{"compound": "BSb", "space_group": "No. 186", "method": "r²SCAN", "shear modulus [GPa]": 94, "E-modulus [GPa]": 217}
{"compound": "Al4Ge3Sb4SiO24", "space_group": "Pmm2", "method": "r2SCAN+rVV10", "shear modulus [GPa]": 145, "E-modulus [GPa]": 363}
{"compound": "Rb4W4O13", "space_group": "Cmcm", "method": "r²SCAN", "shear modulus [GPa]": 55, "E-modulus [GPa]": 142}
{"compound": "AgCsHfSTe2", "space_group": "No. 11", "method": "r2SCAN+rVV10", "shear modulus [GPa]": 20, "E-modulus [GPa]": 50}
{"compound": "W5MnC6 (tungsten manganese carbide)", "space_group": "No. 189", "method": "r²SCAN", "shear modulus [GPa]": 278, "E-modulus [GPa]": 664}
{"compound": "HfGeSi", "space_group": "Cmcm", "method": "PBEsol", "shear modulus [GPa]": 88, "E-modulus [GPa]": 215}
{"compound": "K6PdI4 (potassium palladium iodide)", "space_group": "No. 167", "method": "r2SCAN+rVV10", "shear modulus [GPa]": 6, "E-modulus [GPa]": 14}
{"compound": "Al3TiN4 (aluminum titanium nitride)", "space_group": "No. 31", "method": "r²SCAN", "shear modulus [GPa]": 70, "E-modulus [GPa]": 188}